aqueous conversion of [In(HS)(H2O)5]²⁺ (distorted octahedral, singlet) to [In(HS)(H2O)6]²⁺ (pentagonal bipyramidal, singlet), balanced by liquid water; ligand, in any protonation state: sulfide
functional: r2SCAN-D4/SMD//B3LYP-D4 with no outer waters
remark: not checked against measurements
standard free energy change ΔG° at 25 °C: 14.4 kJ/mol

aqueous conversion of [Ti(H2O)6]³⁺ (octahedral, doublet) to [Ti(H2O)7]³⁺ (capped trigonal prismatic, doublet), balanced by liquid water
functional: LC-ωPBE-D3(BJ)/SMD//B3LYP-D4 with no outer waters
remark: not checked against measurements
standard free energy change ΔG° at 25 °C: 26.6 kJ/mol